Simulation summary

Crystal & Space group & Theory & Density of states within about 0.4 eV of the Fermi level [states/eV per atom] \\
\hline
Hf2ZrN & Cmmm & DFT-HSE06 & 0.357 \\